Calculated properties

(2×2) adatom and rest-atom reconstruction of bare Si(111), Br atom (bonded to Si of the surface) of reacted HBr (split into Br (on Si) and H (on Si)), coverage 0.65 per nm² by HSE06 ΔSCF on r²SCAN+rVV10 geometries (remark: its lab check passed, but had no case like this; the real surface's full reconstruction is left out; other products may be lower) → BE(Br 3d5/2) relative to E$_{vac}$ of the surface prior to adsorption (single-line experimental calibration) 73.84 eV